| compound | symmetry | functional | remark | result |
|---|---|---|---|---|
| Ti | R-3m | DFT-LDA | doubtful: it includes the strain energy of another functional's geometry | energy relative to the P6/mmm structure 50.01 meV/atom |
| MnNi2Pd | I4/mmm | SevenNet-0 (machine-learned potential) | - | volume 12.9 Å³ per atom |